hydroxylated β-Ga2O3(010), with 5.8 terminal OH and 5.8 bridging OH per nm², surface Ga atom (bonded to 5 O, and to O of the adsorbate; 1.8 Å below the adsorbate-free surface's top heavy atom) beside the adsorbed product of the step O-GaEt2* + H2O → O-GaEt(OH)* + C2H6 (earlier: GaEt3 binds at O-H and loses Et as C2H6), coverage 0.73 per nm²
functional: HSE06 ΔSCF on r2SCAN+rVV10 geometries
remark: its lab check passed, but had no case like this; the product may have lower forms
E_B(Ga 2p3/2) − E_B(substrate Ga 2p3/2): -0.20 eV

pristine copper (111) substrate, surface Cu atom (bonded to H and 9 Cu; level with the adsorbate-free surface's top heavy atom; one of 2 alike) beside the adsorbed product of the step NH2* → NH* + H* (earlier: NH2 is adsorbed alone), coverage = 1.14/nm2
functional: RPBE ΔSCF on r2SCAN+rVV10 geometries
remark: the product may have lower forms
Cu 2p3/2 core-level binding energy (CLBE, Fermi-level reference, aligned to one measured peak): 932.72 eV
E_B(Cu 2p3/2) − E_B(substrate Cu 2p3/2): -0.09 eV

InGaZnO4 with an amorphous structure, O atom (of those within 4 Å) whose 1s level changes most at an O vacancy (charge +2)
functional: LAK with a full core hole on r2SCAN geometries
remark: such values missed their lab check; a learned potential made the glass; some sites include a lasting rearrangement of the glass
mean O K-edge absorption onset over the 11 sites bonded to 1 In, 1 Ga and 2 Zn (cross-section threshold 0.25 Mb, 1 eV broadening, calibrated to the measured ZnO peak): 532.09 eV
centroid of the O K-edge X-ray absorption spectrum between 528 and 548 eV, broadened by 1 eV, aligned to the experimental peak of ZnO and averaged over 71 sites: 538.41 eV
lowest of 71 site-resolved oxygen K-edge absorption centroids (taken from 528 to 548 eV, spectra broadened by 1 eV and calibrated to the experimental ZnO peak): 537.91 eV
O K-edge absorption centroid (528–548 eV, 1 eV broadening, calibrated to the measured ZnO peak, maximum over 71 sites): 539.00 eV
site-to-site variation (1σ) in the O K-edge XAS centroid energy across 71 sites: 0.26 eV

amorphous In-Ga-Zn oxide (In:Ga:Zn = 1:1:4), H atom (neighbours Ga at 1.65 Å (which has 3 O), Zn at 1.81 Å (3 O); nearest O at 2.81 and 2.81 Å) at an O vacancy holding one H (charge +1; as H on metal; the missing O was bonded to 1 Ga and 2 Zn; nearest metals Ga at 1.8 Å, Zn at 2.1 Å, Zn at 2.8 Å, Zn at 3.2 Å and Zn at 3.3 Å)
functional: r2SCAN
remark: such values missed their lab check, which had only other elements; a learned potential made the glass
C_Q (e²qQ/h) of ²H: 0.065 MHz
η (EFG): 0.30

chlorinated α-Al2O3(0001) (terminal Cl: 5.1 nm⁻², bridging OH: 5.1 nm⁻²), etch step *AlCl + HF(g) → *AlCl-F + H (on 1 O) (HF splitting its H-F bond), 1.37 nm² slab model
functional: HSE06-D3(BJ)//r2SCAN+rVV10
remark: not checked against measurements
adsorption energy ΔE_ads of the unreacted species (more negative = more strongly bound): -0.43 eV
E_rxn (product minus isolated reactants): -0.28 eV
reaction energy of the same dissociation, from separated reactants to the lowest product found (bonding may differ from the equation): -0.56 eV

Mg3CdTe4 in P-43m, Fe-for-Mg substitution (Fe(Mg)), ordered alloy
functional: HSE06
remark: this method missed its lab check on levels
ZPL position for electron capture by a center of charge +1: 2.49 eV
lattice reorganization energy λ (e⁻ capture, initial q = +1): 0.27 eV
average phonon energy ⟨ħω⟩ for electron trapping at a defect of charge +1: 23 meV
lower limit of the Huang-Rhys parameter for electron capture at q = +1: 11.4
classical electron capture barrier for charge state +1: 4.63 eV
peak emission energy E_em for electron capture at charge +1 (if radiative): 2.22 eV

the reaction AlH2(N(CH3)3)* → AlH2* + N(CH3)3* on Al/Ru-terminated RuAl(110)
functional: harmonic transition-state theory on optB88-vdW//rev-vdW-DF2
remark: the same calculation in rev-vdW-DF2 missed its lab check on barriers
log10 of the rate constant of the forward reaction in s⁻¹ at 200 °C: -3.2
log10 of the rate constant of the forward reaction in s⁻¹ at 300 °C: -0.4
log10 of the rate constant of the forward reaction in s⁻¹ at 400 °C: 1.5
log10 of the reverse rate coefficient in s⁻¹ per surface site at 300 °C, for unit coverages of the reacting species: 3.2

single Ir impurity on a subsurface Ni site 4.0 Å deep in ferromagnetic Ni(111)
functional: BEEF-vdW on rescaled rev-vdW-DF2 geometries
remark: the same calculation in rev-vdW-DF2 missed its lab check on pure metals
substitution energy ΔE_sub (Ir source: solid Ir, Ni sink: bulk ferromagnetic Ni): 0.10 eV

CH3CH2CH* dissociation to CH3CH2C* + H* over Si-terminated HfSi(210) (lattice constants b < c < a)
functional: rev-vdW-DF2
remark: not checked against measurements
reaction energy with each species adsorbed separately: 0.40 eV

N2O* dissociating to NO* + N* on Ir(111) at 2.5 Me-amd/nm², 1.61 nm² cell, Me-amd: N,N'-dimethylacetamidinate
functional: optB88-vdW//rev-vdW-DF2
remark: not checked against measurements
reaction energy with each species adsorbed separately: -1.00 eV

amorphous indium gallium zinc oxide with an atomic ratio of In:Ga:Zn = 4:2:3, O atom (neighbours In at 2.07 Å (which has 5 O), In at 2.10 Å (6 O), In at 2.17 Å (6 O)), quenched structure 5, no defects, broadening of 1 eV, energy axis shifted so the ZnO peak matches experiment
functional: r2SCAN with half a core hole
remark: not checked against measurements; a learned potential made the glass
O K-edge XANES peak height (absolute cross section, peak 1 of 2): 1.00 Mb
X-ray absorption cross-section σ at the 2nd of 2 O K-edge peaks: 1.02 Mb

non-crystalline Ga-Zn oxide of metal composition Ga:Zn = 1:5, Zn atom (with a share of the trapped electrons; neighbours O at 1.92, 1.99 and 2.26 Å; nearest metal Zn at 2.49 Å; 3.47 Å from the defect) at interstitial H (charge -1; as a hydroxyl; nearest metals Zn at 2.4 Å, Zn at 2.4 Å, Zn at 2.5 Å, Ga at 2.6 Å and Zn at 2.8 Å)
functional: LAK ΔSCF on r2SCAN geometries
remark: not checked against measurements; a learned potential made the glass; metals trap two of the electrons, and in HSE06 such forms are almost never as stable as charge +1; without the cell's charged background, about 0.2 eV higher per unit of positive charge
Zn 2p core-level binding energy shift relative to the Zn average in the defect-free film: -0.04 eV

α-cristobalite SiO2(101) surface with a single-silanol density of 4.9 nm⁻², reaction O-SbCl2* + Sb(SiMe3)3 → O-SbCl(Sb(SiMe3)2)* + SiMe3Cl (ligand swap with a co-reactant; following O-H* + SbCl3 → O-SbCl2* + HCl; the grafted Sb is bonded to one O of the surface), lateral cell area of 1.63 nm²
functional: HSE06-D3(BJ)//r2SCAN+rVV10
remark: not checked against measurements
E_ads of the unreacted molecule (negative = bound): -1.32 eV
E(separated products) − E(separated reactants): -1.15 eV
energy change from separated reactants to products still adsorbed on the surface: -1.94 eV
desorption energy of the gas-phase product: 0.79 eV

non-crystalline Ga-Zn oxide of metal composition Ga:Zn = 1:1, O atom (neighbours Ga at 1.89 Å (which has 4 O), Ga at 1.89 Å (4 O), Zn at 2.09 Å (5 O), Zn at 2.16 Å (4 O)), quenched structure 5, no defects, broadening of 1 eV, energy axis shifted so the ZnO peak matches experiment
functional: r2SCAN with a full core hole
remark: not checked against measurements; a learned potential made the glass
O K-edge XANES peak height (absolute cross section, peak 1 of 2): 1.61 Mb
X-ray absorption cross-section σ at the 2nd of 2 O K-edge peaks: 0.45 Mb

P in Cmce, cleavage on the (001) plane, black-phosphorus-type structure, axes a < c < b, with a stepped cut in a cell of 3.30 × 10.68 Å
functional: optB88-vdW on rescaled r2SCAN+rVV10 geometries
remark: not checked against measurements
relaxed work of separation (both faces together, for the lowest structure found in r2SCAN+rVV10): 0.951 J/m²

SiH3SiH2SiH2 adsorbate on CoSi2(111) (Si termination) precovered with diisopropylacetamidinate at 1.3 nm⁻², 1.49 nm² cell, iPr-amd: N,N'-diisopropylacetamidinate
functional: rev-vdW-DF2
remark: this method missed its lab check on clean surfaces
ΔE_f [SiH4(g)/H2(g) reference]: -0.85 eV

gallium nitride (GaN) in P6_3mc, Ga PKA, wurtzite-type, 192-atom supercell at 0 K, recoil atom 4-fold coordinated by N, moving toward one bonding partner ~3° off their bond axis, 3° from head-on with a bonding partner, polar angle 108° from c, N atom 1.9 Å along the launch line and 0.1 Å off it
functional: r2SCAN molecular dynamics
remark: not checked against measurements
excess energy of the relaxed damaged cell over the undamaged cell following a recoil of 27.1 eV: 14.16 eV
excess energy of the relaxed damaged cell over the undamaged cell following a recoil of 29.7 eV: 14.63 eV

*(CH3)2NNH2 → *CH3N(CH2)NH2 + *H on N(CH3)2*-precovered Mo(110), 4.5 N(CH3)2* nm⁻², lateral cell area: 1.12 nm²
functional: harmonic transition-state theory on r2SCAN+rVV10//rev-vdW-DF2
remark: the same calculation in rev-vdW-DF2 missed its lab check on clean surfaces' barriers; the layer rearranges into a higher form than its reference, and a lower one may exist; the barrier may be too high, as the path starts above the reactants' lowest state; may be too fast, as any rise to the separated fragments isn't counted
log10 of the rate constant of the forward reaction in s⁻¹ at 200 °C: 4.9
log10 of the rate constant of the forward reaction in s⁻¹ at 300 °C: 6.2
log10 of the rate constant of the forward reaction in s⁻¹ at 400 °C: 7.2

H/Ru(0001) (1 ML, fcc hollow), C atom (bonded to 2 H, C and Si) of intact adsorbed (3-aminopropyl)triethoxysilane, coverage = 0.63/nm2
functional: PBEsol ΔSCF on r2SCAN+rVV10 geometries
remark: its lab check passed, but had no case like this; at best metastable, as a reacted form is lower; the hole is probably overscreened in this small cell
C 1s core-level binding energy (CLBE, Fermi-level reference, aligned to one measured peak): 284.63 eV

a-SiOₓ (x = 1.5, Si44O66 model), one HF molecule, guest stationary in the most stable position of one cell, its centre 2.74 Å from the nearest atom of the empty glass, nearest guest–host pair H–O at 1.75 Å
functional: r2SCAN+rVV10
remark: the glass is a bond-switching model
atoms-in-molecules (AIM) net molecular charge: -0.04 e
molecular bond length: 0.951 angstrom
greatest distance moved by any atom of the glass: 0.11 angstrom
glass strain energy: 0.06 eV

zinc-blende gallium arsenide, Ir-for-Ga substitution (Ir(Ga)), charge +1, spin 1/2, about C3v symmetry, nucleus: As with 1 Ir at 2.40 Å and 3 Ga at 2.48 Å, 2.4 Å from the atom with the most spin
functional: HSE06
remark: sensitive to the k-mesh; rough, as it's sensitive to the k-mesh; the isotropic part lacks core polarization; in a test radical the isotropic part was over 25% off the all-electron value
⁷⁵As principal hyperfine coupling constant of smallest magnitude: 135 MHz
⁷⁵As A-tensor principal value (second largest in magnitude): 135 MHz
largest-magnitude principal value of the ⁷⁵As hyperfine tensor: 282 MHz

m-phase ZrO2 (P21/c) containing barium at 6.25% and tantalum at 12.5% of all cations, zero stress, one Zr26Ta4Ba2O64 special quasirandom structure (SQS)
functional: HSE06 on r2SCAN+rVV10 geometries
remark: not checked against measurements
total energy relative to the ferroelectric orthorhombic phase (Pca21): -69.6 meV per formula unit

reaction CH* → C* + H* on Al/Cu-terminated θ-CuAl2(101)
functional: harmonic transition-state theory on RPBE//rev-vdW-DF2
remark: the surface itself rearranges
log10 of the reverse rate coefficient in s⁻¹ per surface site at 300 °C, for unit coverages of the reacting species: 3.8

A-lanthanum oxide, C-for-O substitution (C(O)), total magnetic moment 2 μB for q = 0 and 1 μB for q = -1
functional: r2SCAN
remark: such values missed their lab check
0 K emission peak width (FWHM) for capture of a CBM electron by the 0 charge state: 0.40 eV

YAl3N4 in Cm, Gd-for-Y substitution (Gd(Y)), ordered alloy
functional: r2SCAN
remark: this charge state isn't settled
d_min(Gd–N), q = +1: 2.13 angstrom
Gd off-site displacement, q = +1: 0.14 angstrom

HfHI3···GeH3I product complex formed by gas-phase ligand exchange between HfI4 and GeH4, 2S+1 = 1
functional: PW6B95-D3(BJ)//ωB97X-D3(BJ)
remark: not checked against measurements
ΔH(298 K) relative to separated reactants: 84.4 kJ/mol

short-circuited TiN(111)/ZrO2(001)/TiN(111) capacitor with a polar Pca2_1 film and Ti-terminated electrodes, 8 cation planes thick, rock-salt TiN strained to fit the film, abrupt single-domain model, polarization counted from cubic fluorite, with 1/2 O removed and 1/2 F added for each outermost cation at its top interface, polarized toward the top interface
functional: r2SCAN+rVV10
remark: not checked against measurements
through-thickness electric field in the film (positive along P, negative against it): -1.1 MV/cm

Ni(CH2CHCH2)2 adsorbed on the Ni/Si-terminated (111) surface of NiSi precovered with Ni at 7.8 nm⁻², lateral cell area: 1.16 nm²
functional: RPBE//rev-vdW-DF2
remark: the same calculation in rev-vdW-DF2 missed its lab check on clean surfaces; an adsorbed state may be short-lived
adsorption energy ΔE_ads (exothermic negative): -2.29 eV

Ca-substituted polar orthorhombic HfO2 with Ca on 6.25% of cation sites and 3.12% of the O sites vacant to compensate it, biaxially strained (-2%) (111) film, single Hf30Ca2O62 SQS, coherent polarization reversal, O-crossing path through Pbcm (cation planes traversed)
functional: HSE06 on r2SCAN+rVV10 geometries
remark: not checked against measurements
polarization switching barrier: 160.7 meV per formula unit

AlN(0001), with three F for every four top Al atoms, surface Al atom (bonded to 3 N; 2.1 Å below the adsorbate-free surface's top heavy atom) beside reacted InMe3 (split into C2H6In (on Al and F) and CH3 (on Al)), coverage 1.00 per nm²
functional: HSE06 ΔSCF on r2SCAN+rVV10 geometries
remark: its lab check passed, but had no case like this; the slab has an unscreened polarization field; the slab's own field lowers the top's lines by roughly 0.55 eV against the substrate's; its calibration, in a metal, may not carry over; other products may be lower
E_B(Al 2p3/2) (adsorbate-free surface E_vac = 0, calibrated to one experimental line): 80.74 eV

rutile TiO2 in P42/mnm, Cu on Ti's site, net spin 2 μB at charge -1 and 1 μB at charge -2
functional: DD-r2SCAN
remark: depends on the cell's size
double acceptor level (−2/−1) above E_v: 1.14 eV
double acceptor level (−2/−1) below E_c: 2.33 eV

gas-phase protonolysis RuOF4 + (CH3)3CNH2 → RuO((CH3)3CNH)F3 + HF
functional: transition-state theory with Eckart tunneling on PBE0-D3(BJ)//ωB97X-D3(BJ)
remark: the same calculation in ωB97M-V missed its lab check on rates; overstated, as the saddle lies below the reactants
log10(k_∞/cm³ molecule⁻¹ s⁻¹) at 100 °C: -9.5
log10(k_∞/cm³ molecule⁻¹ s⁻¹) at 200 °C: -9.9
log10(k_∞/cm³ molecule⁻¹ s⁻¹) at 300 °C: -10.6
log10(k_∞/cm³ molecule⁻¹ s⁻¹) at 400 °C: -11.2